First-principles data

Q: What does rVV10 give for Al₆Ru₂Mo in Fmmm?
A: The N(E) within ~0.2 eV of EF is 0.714 states/eV per atom.

Task: estimate the WC result for AlFe₆Ge in P6̄m2 (non-spin-polarized).
Answer: N(E) within ~0.2 eV of EF 2.403 states/eV per atom